Within DFT-PBEsol, hexagonal VSiC2 (space group No. 186) is found to have a volume per atom of 10.8 A^3/atom.
Mg8S5Se3 (space group P3m1) was studied in DFT-r2SCAN, where its volume per atom equals 24.0 A^3/atom.
Within PET-OMat-S (machine-learned potential), monoclinic PtNi3GeSi3 (space group No. 6) (+1% biaxial strain in the (010) plane) is found to have a volume per atom of 13.4 A^3/atom.
Within HSEsol, CaNiSi2O6 clinopyroxene is found to have a maximum atom-resolved spin moment of 1.746 μB.
Within LAK, trigonal IrCu2 (space group No. 164) (remark: doubtful) is found to have a mean Fermi speed of 4.273 10⁵ m/s.
L12 Ni3Ge (on the lattice of Ni3Si) was studied in DFT-PBE (remark: doubtful), where its DOS within ~0.2 eV of E_F equals 0.469 states/eV per atom.
cubic Sr3ZnO4 (space group No. 221) was studied in DFT-PBEsol, where its G_H equals 60.27 GPa, its E_VRH equals 150.9 GPa, its single-crystal elastic constant C11 equals 197.1 GPa, its single-crystal elastic constant C12 equals 53.45 GPa, its single-crystal elastic constant C44 equals 53.61 GPa and its ν (Hill average) equals 0.252.
21R-SiC (+1.6% biaxial strain in the (10-10) plane) was studied in MEAM (force field), where its elastic strain energy equals 7.697 meV atom⁻¹ and its avg. in-plane stress (+ = tension) equals 7.314 GPa.
Within PET-OMat-S (machine-learned potential), monoclinic ordered Sc0.875Al0.125N (space group No. 12) (remark: without LO-TO splitting) is found to have a top zone-centre optical mode of 669 cm-1.
Within DFT-PBE, Mg5ZnO6 (space group P2/m) (-3.6% uniaxial strain along [001], other dimensions held) is found to have a static dielectric constant κ of 11.2.
Within PBE+D3(BJ), delta1-MoN is found to have a DOS within ~0.2 eV of E_F of 0.545 states/eV per atom, a mean Fermi speed of 6.254 10⁵ m/s and a relative energy E_rel (reference: P63mc structure) of 101.6 meV atom⁻¹.
orthorhombic HfWO5 (space group No. 51) was studied in PET-MAD-S 1.6 (machine-learned potential), where its lowest optical-branch frequency at the BZ center (negative for an imaginary mode) equals -255.5 cm-1.
tetragonal ordered In0.5Ga0.5Se (space group No. 108) was studied in DFT (LDA) (remark: doubtful: it includes the strain energy of another functional's geometry), where its enthalpy of formation equals -0.47 eV atom⁻¹.
rhombohedral GeSiCSn (space group No. 160) was studied in DFT (LDA), where its volume per atom equals 16.7 A^3/atom.
BaSrTi2O6 (space group Amm2) (-3% uniaxial strain along [001]) was studied in rigid-ion Morse (force field), where its volume per atom equals 12.3 A^3/atom.
Within DFT-PBEsol, cubic Mg2Sn (at 1 GPa) is found to have a DOS within ~0.2 eV of E_F of 0.075 states/eV per atom.